Compound & Space group & Case & Theory & Remark & Result \\
\hline
hydroxylated α-cristobalite SiO2(101) with 4.9 single silanols per nm² & - & reaction O-Co(C5H5)* + iPrOH → O-Co(OiPr)* + CpH (co-reactant's ligand exchange; following O-H* + CoCp2 → O-Co(C5H5)* + CpH; the grafted Co is bonded to one O and one OH of the surface), in-plane supercell area 1.63 nm² & r2SCAN+rVV10 & a second program differs on some of this step's energies; the reference surface isn't in its lowest form; the reference surface relaxed to a lower form & product-state bond length of the newly formed Co–O bond 1.83 Å; product-state bond length of the newly formed H–O bond 0.97 Å \\
vacuum-separated HfO2 (111) slab containing 10 cation planes and constructed from the non-centrosymmetric orthorhombic structure (space group Pca2_1) & - & polar c axis, F⁻ adsorption on the positive face and F-for-O substitution on the negative face, 1 of each per 45 Å² surface cell & PBEsol on r2SCAN+rVV10 geometries & not checked against measurements & E_surf (mean of both faces, relative to the crystal and free HF and H2O at 0 K) 0.85 J/m2; energy above the monoclinic bulk (space group P21/c), with HF and H2O referenced to the free molecules at 0 K 178.7 meV per cation; polymorph energy of the bulk from which the slab was cut, measured from the monoclinic (P21/c) bulk 60.0 meV per cation; E(modified film + released H2O) − E(bare film + consumed HF), per pair of charges added to the faces -4.253 eV; E_vac(P+ face) − E_vac(P− face) 0.87 eV \\
amorphous gallium zinc oxide with an atomic Ga:Zn ratio of 1:5 & - & Zn atom (bonded to 4 O; 3.38 Å from the defect) at an O vacancy (charge +2; the missing O was bonded to 2 Ga and 1 Zn; nearest metals Ga at 2.1 Å, Zn at 2.6 Å, Zn at 3.0 Å, Ga at 3.3 Å and Zn at 3.4 Å) & LAK on r2SCAN geometries & such values missed their lab check; a learned potential made the glass & ⁶⁷Zn quadrupole coupling C_Q (eQV_zz/h) 23.3 MHz \\
tantalum mononitride & P-6m2 & (10-10) cleavage through a layer of substitutional Cr on Ta sites, WC structure type, 2.95 Cr/nm² = 1 per 4 primitive 2D cells, no net cell charge, interplanar spacing at the cut 1.70 Å, terminations N and Ta on the two faces & RPBE on rescaled r2SCAN geometries & not checked against measurements; may be of another magnetic state & rigid ΔW_sep per Cr atom (doped minus pure crystal) -1.83 eV; σ_max of the rigid traction–separation curve (estimated at the r²SCAN peak position) 44.6 GPa; relative change in peak traction compared with the pure crystal, estimated at the r2SCAN peak opening -19.4 % \\
clean ruthenium (0001) surface & - & reaction CoCp2 → Co(C5H5)* + C5H5* (dissociative adsorption), in-plane supercell area 1.01 nm² & rev-vdW-DF2//r2SCAN+rVV10 & not checked against measurements & energy of adsorption before reaction, with negative values for bound states -1.66 eV; E(product, best site found) − E(separated reactants) -4.06 eV \\
gas-phase dissociative ionization e⁻ + Si(OMe)3(dmp) → Si(OMe)3 + dmp⁺ (rearranged) + 2 e⁻ & - & dmp: 3-dimethylaminopropyl & ωB97M-V//ωB97X-D3(BJ) & not checked against measurements & thermodynamic threshold energy at 0 K 9.08 eV \\
hexagonal gallium(III) nitride & - & Ca-Ge pair (CaGa–GeGa), charge 0, atom: N with 1 Ge at 1.83 Å, 2 Ga at 1.93 Å and 1 Ca at 2.25 Å, 1.8 Å from the defect & r²SCAN & - & ground-state Bader charge of N -1.67 e; shift in the QTAIM atomic charge of N from its value in the defect-free crystal -0.06 e \\
reaction Ir(CH2CHCHCH2)(Cp)* → Ir(CH2CHCCH2)(Cp)* + H* on Ir(111) precovered with 5.6 NH per nm² & - & slab cell with a surface area of 1.61 nm² & RPBE//rev-vdW-DF2 & the layer has a lower arrangement that the search missed; counts from the reactant's rearranged layer; the top may be too high, as its layer is in a higher form than the reactant's; the search may have missed a lower arrangement of the layer; it binds differently on the clean surface & transition-state destabilisation relative to the clean surface, both energies referenced to the gas (positive = less stable) 1.05 eV \\
α-aluminum oxide & R-3c & Ca-vacancy pair (CaAl–VO), charge 0, spin 1/2, about C1 symmetry, nucleus: Al with 5 O at 1.80 to 1.97 Å, 2.91 Å from the atom with the most spin & DD-PBE0 on HSE06 geometries & the isotropic part lacks core polarization & isotropic hyperfine parameter a for ²⁷Al 81.3 MHz; axial part b of the aluminum-27 hyperfine interaction (A∥ = A_iso + 2b) 10.5 MHz \\
CdTe (F-43m) with Li on 1.56% of the Cd sites (2.3×10²⁰ cm⁻³) & - & periodic array of neutral dopants, at the undoped r2SCAN+rVV10 lattice, no spin-orbit coupling & TASK on r2SCAN geometries & not checked against measurements & Fermi energy below the valence band edge for jellium doping of the pure host to the same hole density 0.081 eV \\
exchange reaction TaCl5(g) + In(CH3)3(g) → Ta(CH3)Cl4(g) + In(CH3)2Cl(g) & - & - & ωB97X-D3(BJ) & - & distance between the newly bonded Ta and C atoms in the first product 2.13 Å; Ta–C Mayer bond order in the first product (new bond) 1.11; first product's Hirshfeld charge on tantalum 0.63 e; newly formed In–Cl bond distance in product 2 2.36 Å; BO_Mayer(In–Cl) of the new bond in product 2 0.92; Hirshfeld partial charge q(In) in the second product 0.62 e \\
Cl-passivated 2×1 Si(100) surface with each dimer atom capped by a single Cl & - & one impact of a neutral 25 eV Xe atom, θi = 0°, b = 1.91 Å from Si at −1.2 Å and 0.14 Å from Si at −2.5 Å relative to the top, T_slab = 0 K, depth positive below the host's top atom and negative above & r2SCAN molecular dynamics & one trajectory, not a mean & slab kinetic energy at 576.7 fs 4.22 eV \\
the transition state of the gas-phase protolysis TaI5 + (CH3)2NNH2 → Ta(CH3N(CH3)NH)I4 + HI & - & singlet path, step 2 of 2 & ωB97X-D3(BJ) & - & H–I separation for the bond created by the reaction 1.76 Å; H-I Mayer bond order (bond formed by the reaction) 0.80 \\
gas-phase dissociation Ni(OH)(dmamp)⁺ → Ni(OH)⁺ + dmamp & - & dmamp: 1-dimethylamino-2-methyl-2-propoxo & ωB97M-V//ωB97X-D3(BJ) & not checked against measurements & fragmentation energy at 0 K 4.73 eV \\
amorphous In-Ga-Zn oxide (In:Ga:Zn = 3:1:1) & - & O atom (bonded to 2 In and 1 Ga; 2.79 Å from the defect) at interstitial H (charge -1; as H on metal; nearest metals In at 1.9 Å, In at 2.2 Å, Ga at 2.8 Å, Zn at 2.9 Å and In at 2.9 Å) & r²SCAN & not checked against measurements; a learned potential made the glass; usually not the lowest form at this charge; without the cell's charged background, about 0.2 eV higher per unit of positive charge; with the core hole its sign may differ & initial-state contribution to the O 1s binding energy shift from the average over O atoms in the defect-free film 0.41 eV; initial-state oxygen 1s core-electron binding energy minus that of the same atom without the defect -0.05 eV \\
amorphous In-Ga-Zn oxide (In:Ga:Zn = 1:2:1) & - & Ga atom (neighbours O at 1.94, 1.94, 2.00 and 2.09 Å; nearest metal Zn at 2.90 Å; 1.97 Å from the defect) with the most spin in its sphere at an O vacancy with two H 2.4 and 2.7 Å away (charge +1; as H2; the missing O was bonded to 1 In, 1 Ga and 1 Zn; the metals nearest to the vacant site are Ga at 2.0 Å, Zn at 2.0 Å, In at 2.9 Å, Ga at 3.1 Å and Ga at 3.2 Å) & HSE06 on r2SCAN geometries & a learned potential made the glass; this form is never the stable one in HSE06 & atomic s spin population ρs in the PAW sphere 0.111 electrons; l = 1 projected spin population in the atom's PAW augmentation sphere 0.110 electrons; d-projected spin population within the atomic PAW sphere 0.009 electrons \\